First-principles data

With r²SCAN+D4, we obtain for CdI (space group C2/m) a volume of 36.5 Å³/atom.